Computed values

Compound; Space group; Case; Functional; Computed bandgap [eV]
AlBNP; P3m1; -1% [1-100] uniaxial strain; DFT-LDA; 1.1